Simulation summary

- baddeleyite-type HfO2, Nb substitutional on Hf complexed with a H interstitial, charge 0, C1 symmetry, local vibrational mode: the highest of 3, mainly a stretch of Nb-H: RPBE at r2SCAN's lattice harmonic vibrational frequency 1859 1/cm
- beta-Ga2O3 (C2/m), Sn on Ga's site next to interstitial H, charge 0, at a 6-fold site of Ga, Cs symmetry, local vibrational mode: the 3rd highest of 3, a bend or wag of H across its bonds to Ga and Ga: RPBE at r2SCAN's lattice harmonic vibrational frequency 1006 1/cm
- zircon-type HfSiO4, Si-on-Hf antisite complexed with an O vacancy, charge +2, Cs symmetry, local vibrational mode: the 2nd highest of 5, mostly of atoms other than the defect's Si, in a phonon gap: HSE06 at r2SCAN's lattice (remark: its lab check passed, but had no case like this) harmonic mode frequency ω at a supercell size of 96 sites 841 1/cm
- beta-Si3N4, B substitutional on Si complexed with a Hf substitutional on Si, charge -1, C1 but nearly Cs symmetry, local vibrational mode: the 3rd highest of 3, in a phonon gap: PBEsol at r2SCAN's lattice (remark: its lab check passed, but had no case like this; may lie within the host's longitudinal optical band) harmonic vibrational frequency 760 1/cm
- AlN(10-10) passivated with one OH group on every outermost Al and one H atom on every outermost N, band of the antisymmetric Al-N stretch of NH bonded to three Al (mixed with the skeletal bend at NH bonded to three Al; skeletal bend at Al bonded to three N and O; 9 modes per cell), computational cell 0.9 nm² in area: r2SCAN+rVV10 harmonic vibrational frequency (intensity-weighted average) 655 1/cm, harmonic wavenumber with deuterium substituted for hydrogen 609 1/cm
- HfZrO4 (No. 7), C substitutional on O complexed with a H interstitial, polar orthorhombic phase, Hf and Zr in alternate (001) planes, charge +1, at a 3-fold site of O, C1 symmetry, local vibrational mode: the 2nd highest of 4, a bend or wag of H across its bond to C: HSE06 at r2SCAN's lattice (remark: the structure may be metastable in r2SCAN) harmonic vibrational frequency 1262 1/cm
- Si(100)-(2×1) with the dangling bond of each dimer atom saturated by H, band of the antisymmetric Si-Cl stretch of Cl bonded to Si (2 modes per cell) at the reacting site after the step Si-H* + SiCl4 → Si-SiCl3* + HCl, computational cell 1.2 nm² in area: r2SCAN+rVV10 (remark: the product may have lower forms) harmonic vibrational frequency (intensity-weighted average) 567 1/cm, harmonic wavenumber with deuterium substituted for hydrogen 567 1/cm
- low quartz (SiO2), B substitutional on Si complexed with a F substitutional on O, charge 0, C1 symmetry, local vibrational mode: the highest of 5, mainly a stretch of O-B: RPBE at r2SCAN's lattice (remark: its lab check passed, but had no case like this) harmonic vibrational frequency 1313 1/cm
- bixbyite In2O3 (No. 206), C substitutional on O complexed with a H interstitial, charge -1, C1 symmetry, local vibrational mode: the 3rd highest of 4, an asymmetric In-C-In stretch: HSE06 at r2SCAN's lattice (remark: its lab check passed, but had no case like this) harmonic vibrational frequency 699 1/cm
- hydroxylated α-Al2O3(0001), with 15.3 bridging OH per nm², band of the O-H stretch of hydrogen-bonded OH bonded to two Al (the higher in wavenumber of 2 such; one mode per cell) at the reacting site after the step O-H* + MoCl5 → O-MoCl4* + HCl, 1.4 nm² cell: PBEsol (remark: such values missed their lab check in r2SCAN+rVV10; the product may have lower forms) harmonic frequency 3430 1/cm
- ZnO(0001) (wurtzite, hydroxylated, bridging OH 5.6/nm²), band of the bend of OH bonded to Mo and Zn (the lower in wavenumber of 2 such; one mode per cell) at the reacting site after the step O-H* + MoO2Cl2 → O-MoO2Cl* + HCl, computational cell 1.1 nm² in area: rev-vdW-DF2 (remark: such values missed their lab check in r2SCAN+rVV10; the slab has an unscreened polarization field; the product may have lower forms) harmonic frequency 504 1/cm
- 4H-SiC, Al substitutional on Si complexed with the C self-interstitial, 4H polytype, charge 0, Cs symmetry, local vibrational mode: the highest of 2, mainly a stretch of C-C: HSE06 at r2SCAN's lattice harmonic vibrational frequency 1847 1/cm
- a-InGaZnO4 (6.9 OH/nm²), band of the bend of OH bonded to Ga and In (the highest in wavenumber of 3 such; one mode per cell), computational cell 1.2 nm² in area: rev-vdW-DF2 (remark: such values missed their lab check in r2SCAN+rVV10; one small patch, and a learned potential made the glass) harmonic frequency 1044 1/cm
- hexagonal La2O3 (P-3m1), interstitial H next to interstitial H, charge +2, at a 4-fold site of O, C1 but nearly Cs symmetry, local vibrational mode: the 2nd highest of 6, shared by the defect's H and H: RPBE at r2SCAN's lattice harmonic vibrational frequency 3026 1/cm
- hydroxylated MgO(111), with 13.1 bridging OH per nm², band of the Mg-O stretch of OH bonded to three Mg (2 modes per cell) at the reacting site after the step O-H* + MoO2Cl2 → O-MoO2Cl* + HCl, computational cell 0.9 nm² in area: rev-vdW-DF2 (remark: such values missed their lab check in r2SCAN+rVV10; the product may have lower forms; less sure, as it couples to atoms that were held) harmonic vibrational frequency (intensity-weighted average) 470 1/cm
- otherwise clean GaN(10-10), band of the bend of GaH bonded to three N (mixed with the skeletal bend at NH bonded to three Ga; one mode per cell) at the reacting site before the step H* + H* → H2(g) (at two bonded surface atoms (Ga-H and N-H)), computational cell 1.3 nm² in area: rev-vdW-DF2 harmonic frequency 618 1/cm
- gaseous AuCl2⁺, triplet, cation of: gold dichloride: ωB97X-D3(BJ) (remark: a ground state's spin is unsure) harmonic vibrational wavenumber (mode 1 of 4, in increasing order) 78 1/cm, harmonic vibrational wavenumber (mode 2 of 4, in increasing order) 78 1/cm, harmonic vibrational wavenumber (mode 3 of 4, in increasing order) 310 1/cm, harmonic vibrational wavenumber (mode 4 of 4, in increasing order) 371 1/cm
- gaseous IrF2⁺, quintet, cation of: iridium difluoride: ωB97X-D3(BJ) harmonic vibrational wavenumber (mode 1 of 4, in increasing order) 131 1/cm, harmonic vibrational wavenumber (mode 2 of 4, in increasing order) 134 1/cm, harmonic vibrational wavenumber (mode 3 of 4, in increasing order) 764 1/cm, harmonic vibrational wavenumber (mode 4 of 4, in increasing order) 794 1/cm
- monoclinic ZrO2, La substitutional on Zr complexed with a H interstitial, charge -2, C1 symmetry, local vibrational mode: the 2nd highest of 3: RPBE at r2SCAN's lattice harmonic mode frequency ω (72-site supercell, Brillouin zone sampled at one point) 1218 1/cm